crystal  space group  functional  remark  result
ilmenite-type zinc metatitanate  -  DFT-r2SCAN  without LO-TO splitting  highest optical phonon frequency at Γ 705 1/cm
Na2CoO2  R-3m  PBEsol+DMFT  -  calculated electronic band gap 0.00 eV
CaPbCdO2Cl2  Cm, no. 8  DFT-r2SCAN  doubtful  harmonic average of the effective mass of holes over crystal directions 1.106 m₀
half-Heusler HfIrBi  F-43m, no. 216  PET-OMAD-S (machine-learned potential)  without LO-TO splitting  highest optical phonon frequency at Γ 149 1/cm